Simulation summary

crystal, system, functional, remark, energy of the activated complex relative to the reactant in the gas phase [eV]
elementary step *N2H4 → 2 *NH2 on Ru(0001) in the presence of 2.0 preadsorbed CH2CHCHCH2 species per nm², surface cell area 1.02 nm², RPBE//rev-vdW-DF2, any barrier to entering the layer is left out, 0.13